crystal & symmetry & case & theory & remark & magnetic moment [μB per atom] & measured \\
\hline
TiGa3O6 & R3 & - & optB88-vdW & - & 0.10 & - \\
AlB2-type uranium disilicide & - & (11-20) face, 6.0 Å film & LDA & - & 0.62 & - \\
Nb3VTe8 & R-3m & 2D sheet, 1 layer & LDA+SOC & not the ground state & 0.17 & - \\
TaRuFeAl & F-43m & (110) face, 8.5 Å film & r²SCAN & - & 0.19 & - \\
Pt2PdNi3 & P3m1 & (11-20) face, 6.7 Å film & HSE & - & 0.73 & - \\
PdNi4Cu4 & I4/mmm & (001) face, 5.3 Å film & r2SCAN+rVV10 & - & 0.33 & - \\
BaCaFeN2 & C2/m & (010) surface, 4.9 Å film & HSE & not the ground state & 0.60 & - \\
MnFe2MgN & P4/mmm & - & LDA & - & 0.90 & - \\
FeCo5Ni2 & I4/mmm & (100) face, 8.7 Å film & r²SCAN & - & 1.74 & - \\
VSe2 & R3m & - & LDA & - & 0.24 & - \\
Li3OsO4 & C2/m & (010) face, 7.2 Å film & r2SCAN+D3(BJ) & not the ground state & 0.14 & - \\
Cs4RuO4 & I4/m & (100) face, 17.0 Å film & HSE & not the ground state & 0.22 & - \\
Co2AgCu & R3m & - & r2SCAN+rVV10 & - & 0.92 & - \\
Rh5Ni4 & I4/mmm & (101) face, 13.2 Å film & r2SCAN+rVV10 & - & 0.91 & - \\
Cu2MnSiS4 & I-42m & (100) face, 10.6 Å film & HSE & - & 0.62 & - \\
NiCo3Al2 & P4/mmm & - & LDA & - & 0.36 & - \\
Hf4Co2CuRh & P4/mmm & - & GGA-PBEsol & - & 0.08 & - \\
Hf2TiCrC4 & C2/m & - & GGA-PBEsol & - & 0.17 & - \\
CoAg3Cu2 & C2/m & - & vdW-DF-C09 & - & 0.26 & - \\
Fe2Co & I4/mmm & - & HSE12s & - & 2.68 & - \\
CoNi3 & Imm2 & (100) face, 4.9 Å film & r²SCAN & - & 1.10 & - \\
tetragonal Fe2B & I4/mcm & - & MS2 & - & 1.39 & saturation moment per atom 1.27 μB (extrapolated to 0 K) \\
CaMnF6 & C2/m & (010) face, 11.4 Å film & GGA-PBEsol & - & 0.38 & - \\
SmCsSe2 & R-3m & - & HISS & - & 1.25 & - \\